First-principles data

Q: What does PBEsol give for Al1 Mg5 Sb6 Sr3 (C2/m) (dopants far apart) (remark: doubtful)?
A: The E(pair) − E(isolated defects) is -0.025 eV.

Q: What does PET-OMAD-S (machine-learned potential) give for a (10-10)-oriented surface of Pb6 S5 Se1 (P-3m1) (t<sub>film</sub> = 3.7 Å)?
A: The surface formation energy is 0.47 J/m2.

Q: What does PBE give for a neutral Si vacancy (site 1 of 2) in GeSi3O8 (C2) (24-atom cell, from the pure elements) (remark: doubtful: it includes the strain energy of another functional's geometry)?
A: The E<sub>f</sub> is 14.96 eV.

Q: What does PBE+D3(BJ) give for a 2D sheet of Hf1 S1 Te1 (P6<sub>3</sub>mc) (1L)?
A: The energy of cleavage is 0.42 J/m2.

Q: What does PBE give for a (100)-oriented surface of Ag1 Al1 Co1 (I4mm) (t<sub>film</sub> = 4.3 Å)?
A: The density of states within about 0.2 eV of the Fermi energy is 1.452 states/eV per atom.

Task: estimate the HSE06@PBE result for a (11-20)-oriented surface of Al1 In1 N2 (R3m) (t<sub>film</sub> = 9.9 Å).
Answer: conduction band minimum below the vacuum level 4.04 eV

Task: estimate the TPSS result for a (010)-oriented surface of Pb5 S3 Se2 (Immm) (t<sub>film</sub> = 12.2 Å).
Answer: calculated energy gap 1.32 eV

Q: What does WC give for a (001) thin film of indium (In) (~13 Å thick) (remark: doubtful)?
A: The density of states within about 0.2 eV of the Fermi energy is 0.383 states/eV per atom.